DFT results

In$_{3}$TiMg$_{2}$S$_{8}$ in No. 166, neutral S vacancy (V$_{\mathrm{S}}$) (next to 3 In and 1 Mg), simulation box of 28 atoms
functional: DFT (r2SCAN)
cell spin magnetic moment: 2 Bohr magnetons
highest spin moment of any atom: 0.834 Bohr magnetons

FeRbSe$_{2}$ in No. 15, neutral Rb vacancy (V$_{\mathrm{Rb}}$), simulation box of 32 atoms
functional: DFT-PBEsol
remark: doubtful
cell spin magnetic moment: 0.349 Bohr magnetons
highest spin moment of any atom: 2.704 Bohr magnetons

Al$_{5}$GaP$_{2}$As$_{4}$ in No. 156, neutral Al antisite on the P site (Al$_{\mathrm{P}}$) (next to 4 Al), simulation box of 48 atoms
functional: v2-sregTM
remark: doubtful
cell spin magnetic moment: 0.222 Bohr magnetons
highest spin moment of any atom: 0.020 Bohr magnetons

Cd$_{3}$SSe$_{2}$ in No. 156, In-for-Cd substitution (In$_{\mathrm{Cd}}$) (site 3 of 6), 1 out of 18
functional: B3LYP
remark: doubtful
cell spin magnetic moment: 0.000 Bohr magnetons
highest spin moment of any atom: 0.000 Bohr magnetons

Sn6SiO8 in I-4m2, Re substituting for Sn, 1 in 12
functional: LAK
cell spin magnetic moment: 1 Bohr magnetons
highest spin moment of any atom: 1.047 Bohr magnetons

Hg$_{3}$PI$_{3}$ in No. 6, Tl-for-Hg substitution (Tl$_{\mathrm{Hg}}$) (2-fold site), 1 out of 12
functional: MGGAC
cell spin magnetic moment: 0.999 Bohr magnetons
highest spin moment of any atom: 0.251 Bohr magnetons

Zn$_{2}$PdMg$_{5}$ in No. 69, Co-for-Pd substitution (Co$_{\mathrm{Pd}}$), 1 out of 8
functional: DFT (r2SCAN)
remark: doubtful
cell spin magnetic moment: 1.919 Bohr magnetons
highest spin moment of any atom: 1.944 Bohr magnetons

pyrochlore Zr$_{2}$La$_{2}$O$_{7}$, Ca-for-Zr substitution (Ca$_{\mathrm{Zr}}$), 1 out of 8
functional: DFT (r2SCAN)
cell spin magnetic moment: 2 Bohr magnetons
highest spin moment of any atom: 0.239 Bohr magnetons

UCs$_{2}$O$_{4}$ in No. 65, neutral U vacancy (V$_{\mathrm{U}}$), simulation box of 28 atoms
functional: DFT (r2SCAN)
cell spin magnetic moment: 6 Bohr magnetons
highest spin moment of any atom: 0.800 Bohr magnetons

ordered Mg$_{0.4}$Cd$_{0.4}$Zn$_{0.2}$Te in No. 119, neutral Zn vacancy (V$_{\mathrm{Zn}}$), simulation box of 50 atoms
functional: mBEEF
remark: doubtful
cell spin magnetic moment: 1.917 Bohr magnetons

hexagonal perovskite Ta$_{4}$Ba$_{5}$O$_{15}$, As-for-O substitution (As$_{\mathrm{O}}$) (site 3 of 3), 1 out of 15
functional: optB88-vdW
remark: doubtful
cell spin magnetic moment: 0.125 Bohr magnetons
highest spin moment of any atom: 0.069 Bohr magnetons

Ta$_{2}$Sr$_{3}$O$_{8}$ in No. 166, neutral Sr vacancy (V$_{\mathrm{Sr}}$) (4-fold site), simulation box of 52 atoms
functional: AM05
cell spin magnetic moment: 1.993 Bohr magnetons

AlSCl, neutral Al vacancy (V$_{\mathrm{Al}}$) in a sheet, simulation box of 36 atoms
functional: DFT-PBEsol
remark: doubtful
cell spin magnetic moment: 3 Bohr magnetons

In$_{2}$ZnGeO$_{6}$ in No. 146, Cd-for-In substitution (Cd$_{\mathrm{In}}$) (site 1 of 2), 1 out of 8
functional: DFT-PBEsol
cell spin magnetic moment: 1 Bohr magnetons
highest spin moment of any atom: 0.103 Bohr magnetons

Sn$_{6}$Mn$_{6}$Mg in No. 191, Si-for-Sn substitution (Si$_{\mathrm{Sn}}$) (site 1 of 3), 16.7% Si doping
functional: DFT-PBEsol
remark: doubtful
cell spin magnetic moment: 12.62 Bohr magnetons

TiBr$_{2}$, vanadium-for-Ti substitution in a sheet, 12.5% V doping
functional: DFT (r2SCAN)
cell spin magnetic moment: 1 Bohr magnetons
highest spin moment of any atom: 1.820 Bohr magnetons

sphalerite ZnSe, Sc-for-Zn substitution (Sc$_{\mathrm{Zn}}$), 1 out of 16
functional: DFT (r2SCAN)
remark: doubtful
cell spin magnetic moment: 0.926 Bohr magnetons
highest spin moment of any atom: 0.553 Bohr magnetons

Zr$_{2}$N$_{2}$O in No. 71, vanadium-for-Zr substitution, doped with 10% vanadium, biaxially strained by +3% in the ordered crystal's own (100) plane
functional: DFT-PBEsol
cell spin magnetic moment: 1 Bohr magnetons
highest spin moment of any atom: 0.852 Bohr magnetons

Hg$_{5}$Cd$_{2}$Te$_{7}$ in No. 119, neutral Cd vacancy (V$_{\mathrm{Cd}}$), simulation box of 28 atoms
functional: r²SCAN+D4
remark: doubtful
cell spin magnetic moment: 0.005 Bohr magnetons

K$_{2}$TeBr$_{4}$I$_{2}$ in No. 87, neutral I antisite on the Te site (I$_{\mathrm{Te}}$), simulation box of 36 atoms
functional: DFT-PBEsol
cell spin magnetic moment: 1.002 Bohr magnetons
highest spin moment of any atom: 0.210 Bohr magnetons

TaLa$_{2}$NaO$_{6}$ in No. 146, neutral Na antisite on the La site (Na$_{\mathrm{La}}$) (site 1 of 2), simulation box of 30 atoms
functional: DFT (LDA)
cell spin magnetic moment: 2.002 Bohr magnetons

WZ InP, Mo-for-In substitution (Mo$_{\mathrm{In}}$), 1 out of 18
functional: mTASK
cell spin magnetic moment: 1 Bohr magnetons
highest spin moment of any atom: 0.834 Bohr magnetons

Na$_{3}$BS$_{3}$ in No. 15, neutral interstitial F (F$_{\mathrm{i}}$), simulation box of 28 atoms
functional: HLE16
remark: doubtful: the moment doesn't fit the electron count, so bands are partly filled on this k-mesh
cell spin magnetic moment: 0.791 Bohr magnetons
highest spin moment of any atom: 0.236 Bohr magnetons

LiNbO3-type TiZnO$_{3}$ in No. 161, In-for-Zn substitution (In$_{\mathrm{Zn}}$), 1 out of 8
functional: LDA+U
cell spin magnetic moment: 1 Bohr magnetons
highest spin moment of any atom: 0.152 Bohr magnetons

H$_{8}$CdCuO$_{4}$Cl$_{4}$ in No. 2, neutral H vacancy (V$_{\mathrm{H}}$) (site 3 of 4), simulation box of 36 atoms
functional: DFT-PBEsol
cell spin magnetic moment: 1 Bohr magnetons
highest spin moment of any atom: 0.569 Bohr magnetons

V$_{2}$MgO$_{6}$ in No. 12, As-for-O substitution (As$_{\mathrm{O}}$) (2-fold site), 1 out of 36
functional: DFT (LDA)
cell spin magnetic moment: 1 Bohr magnetons
highest spin moment of any atom: 0.545 Bohr magnetons

WO$_{3}$ in No. 60, Mg-for-W substitution (Mg$_{\mathrm{W}}$), 1 out of 8
functional: DFT-PBEsol
remark: doubtful: the moment doesn't fit the electron count, so bands are partly filled on this k-mesh
cell spin magnetic moment: 3.26 Bohr magnetons
highest spin moment of any atom: 0.900 Bohr magnetons

Bi$_{2}$SrO$_{4}$ in No. 12, Ca-for-Bi substitution (Ca$_{\mathrm{Bi}}$) (site 2 of 2), 1 out of 8
functional: DFT (LDA)
cell spin magnetic moment: 1 Bohr magnetons
highest spin moment of any atom: 0.265 Bohr magnetons

Al$_{2}$S$_{3}$ in No. 12, neutral Al vacancy (V$_{\mathrm{Al}}$) (6-fold site), simulation box of 60 atoms
functional: vdW-DF2
remark: doubtful: the moment doesn't fit the electron count, so bands are partly filled on this k-mesh
cell spin magnetic moment: 2.569 Bohr magnetons
highest spin moment of any atom: 0.254 Bohr magnetons

Al$_{7}$Cr in No. 225, neutral interstitial N (N$_{\mathrm{i}}$), simulation box of 32 atoms
functional: hybrid DFT (HSE06)
remark: doubtful
cell spin magnetic moment: 14.52 Bohr magnetons

Mo2SSe2Te in P-6m2, neutral Mo-on-Se antisite (site 1 of 2), 36-atom cell
functional: DFT (LDA)
remark: doubtful: the moment doesn't fit the electron count, so bands are partly filled on this k-mesh
cell spin magnetic moment: 1.329 Bohr magnetons
highest spin moment of any atom: 0.922 Bohr magnetons

Bi$_{2}$AuRb$_{2}$Cs$_{3}$ in No. 166, neutral Rb vacancy (V$_{\mathrm{Rb}}$), simulation box of 32 atoms
functional: MS1
cell spin magnetic moment: 0.920 Bohr magnetons
highest spin moment of any atom: 0.051 Bohr magnetons